DFT results

At the DFT (r2SCAN) level, Y4As2PS in P2/m shows a perceptual lightness L* of 61, an a* value of -2, a CIE b* of -4 and a C* of 4.
At the r2SCAN+U level, Pu2SeF4 in R-3m shows a mean atoms-in-molecules (AIM) charge on Pu of 2.22 e, a mean atoms-in-molecules (AIM) charge on Se of -1.25 e and a mean atoms-in-molecules (AIM) charge on F of -0.80 e.
According to DFT (r2SCAN), Sc2CuSb in Amm2 has a formation energy of -0.64 eV/atom.
At the DFT (r2SCAN) level, rhombohedral CaLa₂BiO₆ in R3, #146 shows an elastic constant C15 of 2.5 GPa.
At the hybrid DFT (HSE06) level, Cs3Ba2PuO6 in C2/m shows a calculated band gap of 3.08 eV.
According to r2SCAN+U+rVV10, orthorhombic Rb₂VCl₆ in Immm, #71 has an electron effective mass mn* (density of states) of 1.8 mₑ, a conduction band effective density of states Nc at 300 K of 5.9e+19 per cm³, an energy separation to the next conduction band of the same spin of 0.04 eV, a spin splitting between the conduction band edges of 0.82 eV, a valence-band hole effective mass of 3.7 mₑ and a hole density-of-states effective mass of 2.3 mₑ.
At the DFT (r2SCAN) level, monoclinic Y₄CuSe₂S in P2/m, #10 shows an Y 4d projected DOS at the Fermi level (states/eV per Y atom) of 0.93, a Cu 3d projected DOS at the Fermi level (states/eV per Cu atom) of 0.084, a Se 4p projected DOS at the Fermi level (states/eV per Se atom) of 0.13 and a S 3p projected DOS at the Fermi level (states/eV per S atom) of 0.063.
According to r2SCAN shifted to the HSE06 gap, monoclinic RbHSO₄ in Pc, #7 has a RI (long-wavelength limit) of 1.51, a clamped-ion dielectric permittivity ε(∞) of 2.29, a n(589 nm) of 1.52, a long-wavelength birefringence of 0.022, a birefringence Δn at 589 nm of 0.023 and a Vd of 87. Experimentally, RbHSO4 (orthorhombic) has a refractive index of 1.473 (at 589 nm).